{"compound": "vanadium dioxide(R)", "method": "DFT-PBEsol", "average DOS within approximately ±0.2 eV of the Fermi level [states/eV per atom]": 0.503, "DOS spin polarization near E_F [%]": 83.05, "maximum local spin moment [μB]": 1.015}
{"compound": "MnZn", "space_group": "Pm-3m, no. 221", "method": "hybrid DFT (HSE06)", "net spin moment [μB per atom]": 1.95}
{"compound": "Zn4SSe2Te", "space_group": "Pmm2, no. 25", "method": "DFT-PBE", "remark": "doubtful: it includes the strain energy of another functional's geometry", "E_form [eV per atom]": -0.63}
{"compound": "H3ScO3", "space_group": "P21/c", "method": "PBE+D3(BJ)", "average volume per atom [Å³ per atom]": 9.0}